Computed values

r²SCAN+rVV10 run on CsK2ScI6 (R3) finished: shortest Sc–I distance = 2.90 Å, shortest K–I distance = 3.41 Å, shortest Cs–I distance = 3.66 Å
r²SCAN+U run on Na2NiRhO4 (P2/m, #10) finished: Vzz(Ni) = 0.94 ×10²¹ V/m², quadrupole asymmetry parameter for nickel = 0.61, abs(CQ) for Ni = 3.66 MHz, highest NQR transition frequency for Ni = 1.94 MHz, Vzz(Rh) = -6.22 ×10²¹ V/m², quadrupole asymmetry parameter for rhodium = 0.51
DFT (r2SCAN) run on Ba4InNbO8 (Cmmm, #65) finished: number of electrons in occupied 5p states per Ba atom = 5.9, normalized first moment of the occupied Ba 5p projected density of states about the VBM = -10.72 eV, number of electrons in occupied 5s states per In atom = 0.6, normalized first moment of the occupied In 5s projected density of states about the VBM = -4.94 eV, number of electrons in occupied 5p states per In atom = 0.7, normalized first moment of the occupied In 5p projected density of states about the VBM = -3.03 eV
DFT (r2SCAN) run on Cr2Mn2Fe2GeSi (P-4m2, #115) finished: stiffness coefficient c11 = 141 GPa, stiffness coefficient c12 = 89.2 GPa, stiffness coefficient c13 = 84.7 GPa, stiffness coefficient c33 = 165 GPa, stiffness coefficient c44 = 75.8 GPa, stiffness coefficient c66 = 76.9 GPa
r²SCAN+U run on TlMgUCl6 (P-31c) finished: Vzz(Tl) = -1.89 ×10²¹ V/m², quadrupole asymmetry parameter for thallium = 0.00, Vzz(Mg) = -0.11 ×10²¹ V/m², quadrupole asymmetry parameter for magnesium = 0.00, abs(CQ) for Mg = 0.530 MHz, highest NQR transition frequency for Mg = 0.159 MHz
DFT (r2SCAN) run on Fe6Ga2B (P-62m) finished: d ln M/d ln V = 0.56, incompressibility K = 161 GPa
DFT (r2SCAN) run on ScTaC2 (R-3m) finished: abs(CQ) for Ta = 542 MHz, highest NQR transition frequency for Ta = 116 MHz, Vzz(C) = -0.02 ×10²¹ V/m²
DFT (r2SCAN) run on La2NiRh2Si3 (Amm2, #38) finished: mean La Bader volume = 20.8 Å³, mean Ni Bader volume = 17.7 Å³, mean Rh Bader volume = 19.1 Å³, mean Si Bader volume = 16.8 Å³
DFT (r2SCAN) run on Mg2PdPt (I4/mmm, #139) finished: Vzz(Mg) = -0.48 ×10²¹ V/m², quadrupole asymmetry parameter for magnesium = 0.00, abs(CQ) for Mg = 2.32 MHz, highest NQR transition frequency for Mg = 0.696 MHz, Vzz(Pd) = 4.75 ×10²¹ V/m², quadrupole asymmetry parameter for palladium = 0.00
DFT (r2SCAN) run on Nb2Be17 (R-3m) finished: real relative permittivity (n² − k²) at 633 nm = 2.0, ε″(633 nm) = 19
DFT (r2SCAN) run on Ba7Ti2Ta4O21 (R-3m, #166) finished: number of electrons in occupied 2p states per O atom = 5.1, normalized first moment of the occupied O 2p projected density of states about the VBM = -1.95 eV
DFT (r2SCAN) run on Cu9Ag (Cmmm, #65) finished: DOS(EF) = 0.28 per eV per atom